compound  space group  theory  remark  average volume per atom [A^3/atom]
ordered Na0.5Li0.5CuBr2  I222, no. 23  HSEsol  doubtful: it relaxed to a cell whose proportions differ from the given one's by over 8%  25.2
ScNi4Al  Cmmm, no. 65  MACE-MPA-0 (machine-learned potential)  -  13.3
BaPbS2  Pm, no. 6  DFT-PBEsol  -  29.3
SrCu  R-3m, no. 166  vdW-DF-C09  -  29.0